The etch step (*Ge)2(*GeH)Ge(SH) + HF(g) + H2O(g) → (*Ge)2GeF(SH) + *GeH2 + H2O(g) (HF breaking the Ge-Ge dimer bond, with H2O as the proton's relay) on germanium (100)-(2×1) whose dimers each hold one SH and one hydrogen, with all SH on the same side of the row (initial-state site: d(Ge–S) = 2.26 Å, d(Ge–Ge) = 2.45, 2.46, 2.50 Å, cell area 1.28 nm²) was studied in r2SCAN+rVV10 (remark: this method missed its lab check on barriers), where its activation barrier (from the adsorbed state) equals 1.57 eV, its transition-state energy (relative to the separated reactants) equals 0.41 eV and its reverse barrier (from the adsorbed products) equals 1.18 eV.

a 3-atom Pd cluster on W(110), with half a layer of O in threefold hollows (2×1) (lowest form found, unreacted with the surface) was studied in DFT (PBEsol) (remark: the same calculation in r2SCAN+rVV10 missed its lab check; rests on an intact structure that is metastable against reacting with the surface), where its binding energy per atom against isolated adatoms (positive if bound) equals 0.15 eV, its energy to detach one atom as an isolated adatom equals 0.28 eV, its energy per atom relative to the bulk metal equals 0.10 eV and its binding energy per atom against free atoms (positive if bound) equals 4.35 eV.

A freestanding [100]-oriented nanowire, 0.59 nm in diameter, of AuAl2 in No. 225 (wire stoichiometry Al6Au3, 9 atoms in the 1D unit cell) was studied in r2SCAN meta-GGA, where its share of the bulk's bonds lost in the ideal cut (bonds of up to 3.12 Å) equals 43 % and its share of undercoordinated atoms in the ideal cut equals 100 %.

the splitting of surface-bound MoCl4 into adsorbed MoCl3 and one chlorine adatom on the silicon-terminated (112) face of tetragonal MoSi2 precovered with 5.6 iodine atoms per square nanometer (1.24 nm² surface supercell) was studied in harmonic transition-state theory on r2SCAN+rVV10//rev-vdW-DF2 (remark: the same calculation in rev-vdW-DF2 missed its lab check on clean surfaces' barriers; the barrier may be too high, as the path starts above the reactants' lowest state; the saddle has no imaginary mode on a rigid slab; the surface itself rearranges; the layer rearranges into a higher form than its reference, and a lower one may exist; the search may have missed a lower arrangement of the layer; may be too fast, as any rise to the separated fragments isn't counted), where its log10 of the reaction probability per collision from the gas (300 °C, if the layer doesn't block it) equals -8.9.